MACE-MPA-0 (machine-learned potential) gives Lu4IrAuAg2 intermetallic (space group R-3m) (-2.4% uniaxial strain along [0001]) an energy relative to the unstrained cell of 4.459 meV/atom and a uniaxial stress, positive in tension of -2.828 GPa.
HSE06@PBE predicts that Pb3SnO4 (space group Pm) has a calculated band gap of 2.4 eV.
SCAN gives RuTl3 intermetallic (space group P42/mnm) an electron effective mass of 1.04 m_e.
DFT-LDA predicts that LiAgF2 (space group Pmn21) (remark: doubtful: it includes the strain energy of another functional's geometry) has an energy relative to the I-42d structure of -20.96 meV/atom.